First-principles data

NaHgPS$_{4}$ in I$\bar{4}$, no. 82 by DFT-r2SCAN -> calculated VBM–CBM gap 2.57 eV
CoTeBr in Pmmn, no. 59 by rVV10 (remark: without LO-TO splitting) -> highest Γ-point phonon frequency 253 1/cm